Within r²SCAN+rVV10, La6SbAs2Se3 in C2/m, no. 12 is found to have a reflectivity at 450 nm of 28 %, a reflectivity at 550 nm of 28 %, a reflectivity at 633 nm of 22 % and a reflectivity at 650 nm of 20 %.
Within DFT (r2SCAN), YSc2Pt3 in P4/mmm is found to have a reflectivity at 450 nm of 31 %, a reflectivity at 550 nm of 54 %, a reflectivity at 633 nm of 59 % and a reflectivity at 650 nm of 61 %.
Within DFT (r2SCAN), Rh4Ir3Cu in C2/m, no. 12 is found to have a reflectivity at 450 nm of 76 %, a reflectivity at 550 nm of 79 %, a reflectivity at 633 nm of 80 % and a reflectivity at 650 nm of 80 %.
Within DFT (r2SCAN), La3GeC in Pmc21, no. 26 is found to have a reflectivity at 450 nm of 45 %, a reflectivity at 550 nm of 44 %, a reflectivity at 633 nm of 45 % and a reflectivity at 650 nm of 46 %.
Within DFT (r2SCAN), Zr2RhPd in Pmc21, no. 26 is found to have a reflectivity at 450 nm of 47 %, a reflectivity at 550 nm of 50 %, a reflectivity at 633 nm of 52 % and a reflectivity at 650 nm of 53 %.
ZnAl in R-3m was studied in DFT (r2SCAN), where its reflectivity at 450 nm equals 87 %, its reflectivity at 550 nm equals 86 %, its reflectivity at 633 nm equals 84 % and its reflectivity at 650 nm equals 83 %.
TaZnGaAl in I-4m2, no. 119 was studied in DFT (r2SCAN), where its reflectivity at 450 nm equals 48 %, its reflectivity at 550 nm equals 42 %, its reflectivity at 633 nm equals 42 % and its reflectivity at 650 nm equals 42 %.
Within DFT (r2SCAN), Sc3PtAuIn3 in P-6, no. 174 is found to have a reflectivity at 450 nm of 48 %, a reflectivity at 550 nm of 54 %, a reflectivity at 633 nm of 58 % and a reflectivity at 650 nm of 60 %.
La3YCu4 in P4/mmm, no. 123 was studied in DFT (r2SCAN), where its reflectivity at 450 nm equals 54 %, its reflectivity at 550 nm equals 45 %, its reflectivity at 633 nm equals 50 % and its reflectivity at 650 nm equals 51 %.
Mg3Pd4As in R-3m was studied in DFT (r2SCAN), where its reflectivity at 450 nm equals 44 %, its reflectivity at 550 nm equals 56 %, its reflectivity at 633 nm equals 59 % and its reflectivity at 650 nm equals 60 %.
Within DFT (r2SCAN), V5Ru2 in C2/m is found to have a reflectivity at 450 nm of 61 %, a reflectivity at 550 nm of 59 %, a reflectivity at 633 nm of 60 % and a reflectivity at 650 nm of 60 %.
Ti3Pt4 in R-3, no. 148 was studied in DFT (r2SCAN), where its reflectivity at 450 nm equals 51 %, its reflectivity at 550 nm equals 52 %, its reflectivity at 633 nm equals 53 % and its reflectivity at 650 nm equals 54 %.